Computed values

| compound | symmetry | theory | bulk modulus K [GPa] |
|---|---|---|---|
| RbKSeS | P3m1 | PBEsol | 17 |
| MgCd2Be2Te5 | I-4m2 | PBEsol | 46 |